First-principles data

Formula; Symmetry; Case; Functional; Remark; Result
TaW; Cm; (001) surface, ending in Ta over Ta and W and, on the other side, ending in W over Ta and W; r2SCAN meta-GGA; -; "mean surface excess energy per unit area 3.41 J m-2; mean direction-averaged surface stress (tensile positive) 2.9 N/m"
1T-VS2; P-3m1; dilute Ni solute; r2SCAN+rVV10; it replaces V; "E_sol at the solubility limit 0.54 eV; volume change 0.2 Å³ per solute atom; magnetic moment of the solute atom 0.3 μB"